In2GaAlN4 (P1), P1 order with 56% unlike pairs by DFT (LDA) (remark: doubtful: it includes the strain energy of another functional's geometry) -> energy relative to the Cm order 0.603 meV/atom
orthorhombic ordered Mg$_{0.5}$Zn$_{0.5}$O (Pmc2$_{1}$, #26) by PET-OMat-S (machine-learned potential) -> energy relative to the Cm order -0.707 meV/atom
Ga4PAs2Sb (P1), P1 order with 80% unlike pairs by HSE06+D3(BJ) (remark: doubtful: it includes the strain energy of another functional's geometry) -> energy relative to the Cm order -4.574 meV/atom
GaAl2P3 (Cmc21), Cmc21 order with 33% unlike pairs by PBE+D3(BJ) (remark: doubtful: it includes the strain energy of another functional's geometry) -> energy relative to the Cm order -0.375 meV/atom
monoclinic ordered Ga$_{0.5}$Al$_{0.5}$As (Pm, #6) by GFN1-xTB (tight binding) -> energy relative to the Cm order -1.643 meV/atom
monoclinic ordered Ta$_{0.5}$Nb$_{0.5}$C (C2/m, #12), ordered variant in R$\bar{3}$m by r²SCAN+SOC (remark: doubtful: it includes the strain energy of another functional's geometry) -> energy relative to the Cm order -1.911 meV/atom
triclinic Ge$_{2}$Sb$_{2}$Te$_{5}$ (P$\bar{1}$, #2) by PET-MAD-S 1.6 (machine-learned potential) (remark: doubtful: the cells may differ in a second way, such as a distortion that only some of them made, so their differences needn't come from the stated change) -> energy relative to the Cm order 8.433 meV/atom
monoclinic Pt$_{3}$Se$_{2}$Te$_{4}$ (C2/m, #12), C2/m-type order, 50% pairs of dissimilar atoms by optB88-vdW (remark: doubtful: it includes the strain energy of another functional's geometry) -> energy relative to the Cm order 0.359 meV/atom
triclinic SnGeSb$_{2}$Te$_{5}$ (P1, #1), P1-type order, 44% pairs of dissimilar atoms by SevenNet-l3i5 (machine-learned potential) -> energy relative to the Cm order 0.019 meV/atom
In2SbAs (P1) by PBE+D3(BJ) (remark: doubtful: it includes the strain energy of another functional's geometry) -> energy relative to the Cm order 1.306 meV/atom
Ga3PAs2 (Cm), Imm2 order by DFT-r2SCAN -> energy relative to the Cm order -2.029 meV/atom
trigonal CrMoN$_{2}$ (P$\bar{3}$m1, #164), P$\bar{3}$m1-type order, 25% pairs of dissimilar atoms by DFT-PBE (remark: doubtful: it includes the strain energy of another functional's geometry) -> energy relative to the Cm order -8.261 meV/atom
trigonal ordered CdS$_{0.5}$Se$_{0.5}$ (P3m1, #156) by Stillinger-Weber (force field) -> energy relative to the Cm order 1.104 meV/atom
W2Se3S (Pm) by rev-vdW-DF2 -> energy relative to the Cm order 1.570 meV/atom
Zr8C3N5 (C2/m), C2/m order with 46% unlike pairs by PET-OMat-S (machine-learned potential) -> energy relative to the Cm order -5.005 meV/atom
triclinic ordered Sn$_{0.125}$Ge$_{0.125}$Si$_{0.75}$ (P1, #1), P1-type order, 56% pairs of dissimilar atoms by GFN1-xTB (tight binding) -> energy relative to the Cm order 9.872 meV/atom
orthorhombic ordered W$_{0.5}$Mo$_{0.5}$N (Pmma, #51) by DFT-PBE (remark: doubtful: it includes the strain energy of another functional's geometry) -> energy relative to the Cm order 6.748 meV/atom
monoclinic CoCu (C2/m, #12), ordered variant in R$\bar{3}$m by EAM (force field) -> energy relative to the Cm order 2.882 meV/atom
triclinic ordered In$_{0.2}$Ga$_{0.6}$Al$_{0.2}$N (P1, #1), P1-type order, 60% pairs of dissimilar atoms by GFN1-xTB (tight binding) -> energy relative to the Cm order 4.405 meV/atom
triclinic ordered In$_{0.25}$Ga$_{0.5}$Al$_{0.25}$Sb (P1, #1), P1-type order, 56% pairs of dissimilar atoms by rSCAN (remark: doubtful: it includes the strain energy of another functional's geometry) -> energy relative to the Cm order 1.070 meV/atom
GeSiN2O (P1), P1 order with 71% unlike pairs by DFT-PBEsol -> energy relative to the Cm order -1.908 meV/atom
monoclinic ordered Zn$_{0.25}$Cd$_{0.75}$S (Pm, #6), P1-type order, 42% pairs of dissimilar atoms by DFT-PBEsol -> energy relative to the Cm order -2.897 meV/atom
monoclinic Ga$_{3}$P$_{2}$As (Cm, #8), ordered variant in Imm2 by PET-OMat-S (machine-learned potential) -> energy relative to the Cm order -2.400 meV/atom
triclinic ordered Sc$_{0.5}$Al$_{0.25}$Ga$_{0.25}$N (P$\bar{1}$, #2), P$\bar{1}$-type order, 80% pairs of dissimilar atoms by PBE0 (remark: doubtful: it includes the strain energy of another functional's geometry) -> energy relative to the Cm order 2.874 meV/atom
monoclinic YInN$_{2}$ (C2/m, #12), ordered variant in R$\bar{3}$m by DFT-PBEsol -> energy relative to the Cm order -6.420 meV/atom
Sn5Ge3O8 (P4mm), P4mm order with 17% unlike pairs by vdW-DF-cx (remark: doubtful: it includes the strain energy of another functional's geometry) -> energy relative to the Cm order -3.774 meV/atom
MgCdZn2O4 (P1), P1 order with 60% unlike pairs by PBEsol+D3 (remark: doubtful: it includes the strain energy of another functional's geometry) -> energy relative to the Cm order -10.20 meV/atom
triclinic ordered NbAs$_{0.75}$P$_{0.25}$ (P1, #1), P1-type order, 38% pairs of dissimilar atoms by r²SCAN+D3(BJ)-ATM (remark: doubtful: it includes the strain energy of another functional's geometry) -> energy relative to the Cm order 0.293 meV/atom
triclinic ordered Al$_{0.25}$Ga$_{0.75}$As$_{0.5}$Sb$_{0.5}$ (P1, #1), P1-type order, 42% pairs of dissimilar atoms by DFT-PBE -> energy relative to the Cm order -16.01 meV/atom
orthorhombic GaAl$_{2}$Sb$_{3}$ (Imm2, #44) by DFT-PBEsol -> energy relative to the Cm order 0.164 meV/atom
monoclinic ordered ZnTe$_{0.75}$S$_{0.25}$ (Cm, #8), P1-type order, 46% pairs of dissimilar atoms by PET-OMAD-S (machine-learned potential) -> energy relative to the Cm order -9.386 meV/atom
orthorhombic NbWCN (Pmm2, #25) by r²SCAN+SOC (remark: doubtful: it includes the strain energy of another functional's geometry) -> energy relative to the Cm order -5.082 meV/atom